DFT results

Al<sub>3</sub>InP<sub>4</sub> (space group P-43m, cubic), substitutional ruthenium on the aluminum site, ordered alloy by HSE06 -> distance from the Ru atom to its nearest neighbour, P (charge +1) 2.28 Å, displacement of the Ru atom from the lattice site (charge +1) 0.01 Å, distance from the Ru atom to its nearest neighbour, P (charge 0) 2.31 Å, displacement of the Ru atom from the lattice site (charge 0) 0.04 Å, distance from the Ru atom to its nearest neighbour, P (charge -1) 2.34 Å, displacement of the Ru atom from the lattice site (charge -1) 0.00 Å